Simulation summary

Formula  Case  Method  Remark  Energy of the equally strained crystal that it was cut from relative to the bulk monoclinic (P21/c) phase without strain [meV per cation]
freestanding (112)-oriented tetragonal ZrO₂ (P42/nmc) thin film with a thickness of 8 cation layers  clean surfaces, biaxial strain ε = -3%, indices of the 3.6 × 3.6 × 5.2 Å bulk cell  r2SCAN+rVV10  not checked against measurements  124.7
freestanding (100)-oriented tetragonal Hf₀.₅Zr₀.₅O₂ (P42/nmc) thin film with a thickness of 8 cation layers  layered order with alternate Hf and Zr planes, 3.6 × 3.6 × 5.2 Å reference cell for indices, +3% biaxial lattice strain, no surface passivation  r2SCAN on r2SCAN+rVV10 geometries  not checked against measurements  142.4
freestanding (100)-oriented tetragonal HfO₂ (P42/nmc) thin film with a thickness of 8 cation layers  clean surfaces, biaxial strain ε = -1.5%, indices of the 3.6 × 3.6 × 5.2 Å bulk cell  one-shot HSE06 on r2SCAN+rVV10 orbitals and geometries  not checked against measurements  173.7